Simulation summary

compound & case & method & remark & quadrupole coupling C_Q of ¹⁷O [MHz] & field-gradient asymmetry η \\
\hline
amorphous InGaZnO4 of low density (5.53 g/cm³) & O atom (bonded to 1 In and 2 Ga; 3.54 Å from the defect) at an O vacancy (charge +2; the missing O was bonded to 1 Ga and 2 Zn; nearest metals Zn at 2.3 Å, Ga at 2.3 Å, Ga at 3.0 Å, Zn at 3.2 Å and Ga at 3.8 Å) & r²SCAN & such values missed their lab check; a learned potential made the glass; includes a lasting rearrangement of the glass & 5.05 & 0.14 \\